Calculated properties

C22H36N2O8S2 (space group P-1)
functional: r2SCAN+rVV10
electron mass (at 3° from a): 2.0 m_e
electron mass (at 6° from the normal to the ac plane): 9.8 m_e

K2MoAs2O9 (space group P2_1/c)
functional: r²SCAN
electron mass (at 2° from the normal to the ab plane): 1.4 m_e
electron mass (at 2° from a): 11 m_e